Calculated properties

formula  space group  system  theory  remark  result
an extra Ir atom in amorphous Zr2Al2O7  -  charge 0, mean over cells  PBEsol on r2SCAN geometries  not checked against measurements; a learned potential made the glass  effective migration barrier over 10 Å, measured from the lowest site 2.14 eV
isolated In atom on TiN(111) capped with a complete layer of O on the lattice sites of the next N layer  -  -  r2SCAN+rVV10  this method missed its lab check on metal adatoms; an idealized termination  ΔE_ads from the free atom (negative = exothermic) -2.765 eV
tetragonal rutile SnO2  -  Hg(Sn) defect, total magnetization (μB): 1 for q = +1, 2 for q = 0  HISS  -  ΔQ (+1/0) 1.72 amu^½ Å; largest atomic displacement between the +1 and 0 charge states 0.14 Å
SiH3N(CH3)2(a) → SiH2N(CH3)2(a) + H(a) on Si-terminated t-MoSi2(112) predosed to a coverage of 6.5 Br atoms/nm²  -  1.24 nm² of surface per periodic cell  harmonic transition-state theory on r2SCAN+rVV10//rev-vdW-DF2  the same calculation in rev-vdW-DF2 missed its lab check on clean surfaces' barriers; the layer has a lower arrangement that the search missed; the surface itself rearranges; may be too fast, as any rise to the separated fragments isn't counted  log10 of the reactive uptake coefficient at 300 °C, excluding site blocking by the layer -9.7
gaseous MnCp(CO)(NCMe)⁺  -  sextet, cation of: (acetonitrile)(carbonyl)(cyclopentadienyl)manganese  r2SCAN-D4//ωB97X-D3(BJ)  a ground state's spin is unsure  quartet-state electronic energy with respect to the sextet state -0.21 eV
cubic BN  F-43m  Co(B) defect, charge 0, spin 1, about Cs symmetry, nucleus: Co with 4 N at 1.77 to 1.79 Å, part of the defect and with the most spin  r2SCAN on HSE06 geometries  -  local spin population from Voronoi analysis 1.529 electrons
amorphous form of Ga2O3  -  O atom (neighbours Ga at 1.84 Å (which has 4 O), Ga at 1.85 Å (4 O), Ga at 2.13 Å (5 O)), pristine, quenched model 7, 1 eV broadening, energies calibrated against the measured ZnO peak  LAK with a full core hole on r2SCAN geometries  not checked against measurements; a learned potential made the glass  maximum cross-section σ_max of the 1st of 4 O K-edge absorption peaks 1.14 Mb; O K-edge absorption cross section at the 2nd of 4 peaks 0.87 Mb; O K-edge NEXAFS cross section at the 3rd of 4 maxima 0.43 Mb; σ_abs at the 4th of 4 O K-edge maxima 0.39 Mb
AlN  -  Ge(Al)-O(N), charge -1, spin 1/2, about C1 symmetry, nucleus: N with 4 Al at 1.88 to 1.90 Å, 3.47 Å from the atom with the most spin  DD-PBE0 on HSE06 geometries  this charge is never the stable one  ¹⁴N isotropic hyperfine coupling constant 17.7 MHz; nitrogen-14 anisotropic hyperfine parameter (A∥ − a)/2 1.47 MHz; C_Q(¹⁴N) 0.16 MHz; local spin population from Voronoi analysis 0.038 electrons
O penetration into Ti(0001)  -  1.9 O atoms/nm², from the lowest-energy site within 2.15 Å below the surface to the lowest-energy site at a depth of 2.15–4.3 Å  BEEF-vdW on rescaled rev-vdW-DF2 geometries  the same calculation in rev-vdW-DF2 missed its lab check; magnetic, but relaxed without spin; a lower route may have been missed  overall electronic energy barrier (w/o ZPVE) 1.41 eV
cyclo[CCCHCH2CHCCHCH] adsorbed on Pt(111)  -  -  optB88-vdW//rev-vdW-DF2  the same calculation in rev-vdW-DF2 missed its lab check  formation energy with CH4(g) and H2(g) as reference states 8.69 eV
zircon-type ZrSiO4  -  Y(Zr)-H(i), charge 0, C1 symmetry, local vibrational mode: the 3rd highest of 4, in a phonon gap  DFT (r2SCAN)  the structure may be metastable in r2SCAN  mode kinetic energy fraction on O at 0.99 Å from the defect's H 0.45; fractional contribution of the defect's hydrogen atom to the kinetic energy of the mode 0.26; mode KE fraction on one nearby Si 0.20; vibration angle of the defect's H atom with respect to the c-axis 41 degrees
reaction CH3OH* + Cl* → CH3O* + HCl* on Mo(321) precovered with 7.2 Cl per nm²  -  1.11 nm² of surface per periodic cell  optB88-vdW//rev-vdW-DF2  not checked against measurements  surface reaction energy ΔE, each adsorbate in its own cell 0.80 eV
bare monoclinic HfO2(001)  -  surface Hf atom (bonded to 5 O, and to 2 O of the adsorbate; 0.8 Å below the adsorbate-free surface's top heavy atom) beside reacted Si(OEt)4 (split into C6H15O3Si (on Hf and O) and C2H5O (on Hf)), coverage 0.95 per nm²  HSE06 ΔSCF on r2SCAN+rVV10 geometries  its lab check passed, but had no case like this; the surface is metastable, as it has a lower form; other products may be lower; less sure for a transition metal in a compound  Hf 4f7/2 CLS relative to the substrate component 0.24 eV
amorphous In-Ga-Zn-O (In:Ga:Zn = 3:2:1)  -  O atom (neighbours Zn at 2.00 Å (which has 4 O), In at 2.08 Å (5 O), In at 2.23 Å (6 O), In at 2.27 Å (6 O)), quenched, defect-free, sample ID 7  r2SCAN ΔSCF  not checked against measurements; a learned potential made the glass  O 1s XPS binding energy shift vs. the mean over O atoms in the defect-free film 0.17 eV
H atom transfer from adsorbed NiHCl to the Al-terminated NiAl(100) surface, leaving NiCl*  -  -  RPBE//rev-vdW-DF2  -  barrier height from the adsorbed reactant to the transition state 0.60 eV
the reaction CHCHCHCHCHCCHCH* → CHCHCCHCH* + CHCHCH* on Al/Cu-terminated η2-CuAl(001) (axes b < c < a)  -  -  RPBE//rev-vdW-DF2  not checked against measurements  surface reaction energy ΔE, each adsorbate in its own cell -0.24 eV